First-principles data

Formula	Space group	Case	lab value	Functional	Result
Hf2ZrS2Se4	-	sheet	-	TASK	conduction band minimum below the vacuum level 4.71 eV
β-Pt₃Nb	-	Bi dopant on a Nb site (site 2 of 2), 1-in-8 replacement	-	PET-OMat-S (machine-learned potential)	substitution energy E_sub 2.79 eV
Sc₂N	-	slab cut parallel to the (001) plane, ~7 Å thick, outermost Sc replaced by Ga	-	vdW-DF3-opt1	density of states within about 0.2 eV of the Fermi energy 0.365 states/eV per atom
AuY₅Te₄	-	slab cut parallel to the (001) plane, around 9 Å in thickness, indices relative to the ordered structure's axes, outermost Y exchanged for Sc	-	r²SCAN	density of states within about 0.2 eV of the Fermi energy 0.743 states/eV per atom
Ag₂NaSbBr₆	R3, #146	neutral Br-site vacancy (site 1 of 2), 30-atom simulation cell	-	r²SCAN	M_tot per cell 1 Bohr magnetons; largest atomic spin magnetic moment 0.410 Bohr magnetons
Hf2Te	C2/m	(100) surface, 15.1 Å film	-	r²SCAN	vacuum work function 4.00 eV
cubic CaSiO3 perovskite	Pm-3m	Fe substituting for Ca, 1 in 8	-	PBEsol+DMFT	largest persistent d-electron local moment in the paramagnet 3.926 Bohr magnetons; instantaneous d-shell moment (maximum over sites) 3.935 Bohr magnetons
Al₃CuAg	I4mm, #107	(110) slab, 4.0-Å-thick slab	-	PBEsol	vacuum work function 4.42 eV
WNbSe₄	Cm, #8	-	-	optB88-vdW	density of states within about 0.4 eV of the Fermi energy 0.415 states/eV per atom
Cu₂AgY₅	I4/mcm, #140	neutral interstitial Cu, 32-site supercell, all Δμ = 0 relative to the elemental phases	-	PBEsol	formation enthalpy 0.37 eV
Ga4AlAs5	Cm	(010) surface, 6.0 Å film	Al0.2Ga0.8As (alloy, F-43m): band gap 1.7 eV (film, host layers of quantum well solar cell)	PBEsol	calculated band gap 0.18 eV
Zn₅Pd₂	P4/mbm, #127	(100) slab, 8.7-Å-thick slab	-	MACE-MPA-0 (machine-learned potential)	surface energy γ 1.02 J/m²